Mn substituting for Ru at the Σ7 (321)[-111] symmetric tilt grain boundary in CsCl-type RuAl, substituting on the most compressed Ru site, one solute atom per 1.00 nm²
functional: r2SCAN meta-GGA
remark: not checked against measurements
energy change on moving the solute from a substitutional site in bulk RuAl to the segregation site: -0.17 eV